OH adsorbed on AlN(0001), with OH on three in four of the top Al atoms and H2O on the rest, coverage 1.00 per nm², reacted: OH2 (with H from the surface, unbound); ωB97M-V//r2SCAN+rVV10 (remark: not checked against measurements; the slab has an unscreened polarization field; the surface is metastable, as it has a lower form); reactive adsorption energy E_ads vs. gas-phase adsorbate (more negative = stronger binding) -0.48 eV
Si₂H₆/bixbyite-In₂O₃(111) (clean surface), coverage 0.56 per nm², reacted: split into 2 × SiH3 (on O), 1 Si-Si bond opened; r2SCAN+rVV10 (remark: not checked against measurements; electrons probably enter the slab's conduction band, so it's sensitive to the cell and method; other products may be lower); reactive adsorption energy E_ads vs. gas-phase adsorbate (more negative = stronger binding) -3.68 eV
MoF₆ on Si₀.₅Ge₀.₅(100) with mixed Si–Ge dimers, OH on the Si end and H on the Ge end, on alternate sides of the row, coverage 0.82 per nm², reacted: split into MoF5 (on Ge) and F (on Si), 1 Mo-F bond opened; r2SCAN+rVV10 (remark: not checked against measurements; one random arrangement of the alloy; other products may be lower); reactive adsorption energy E_ads vs. gas-phase adsorbate (more negative = stronger binding) -1.43 eV
B₂H₆ adsorbate on the (110) face of fluorinated rutile SnO₂, 4.7 terminal F/nm² and 4.7 bridging F/nm², coverage 0.78 per nm², reacted: split into B2H5 (on F) and H (on F), 1 B-H bond opened; rev-vdW-DF2//r2SCAN+rVV10 (remark: not checked against measurements; electrons probably enter the slab's conduction band, so it's sensitive to the cell and method; depends on the slab's thickness; other products may be lower); reactive adsorption energy E_ads vs. gas-phase adsorbate (more negative = stronger binding) -2.11 eV
O3 adsorbed on GaN(0001), with three Cl for every four top Ga atoms, coverage 0.95 per nm², reacted: 2 of its O on 1 Ga, Cl came loose from the slab, and in the surface 4 Ga-Cl bonds opened and 2 Ga-Cl bonds formed; r2SCAN+rVV10 (remark: not checked against measurements; the slab has an unscreened polarization field; other products may be lower); reactive adsorption energy E_ads vs. gas-phase adsorbate (more negative = stronger binding) -0.57 eV